First-principles data

- H interstitial near the interface of coherent Si0.5Ge0.5 on Si(001), d = 1.4 Å into Si from interface 1, 2-fold Si coordination for q = +1, 1-fold for q = -1: DFT-HSE06 (remark: one site in one model; one charge is only metastable; this method missed its lab check; includes rebonding) vertical CTL from q = -1 to q = 0 with respect to the Si0.5Ge0.5 VBM -0.22 eV, structural relaxation energy after vertical charging, q = -1 to q = 0 0.18 eV, ΔQ between the relaxed geometries of charge states 0 and -1 5.7 amu^½ Å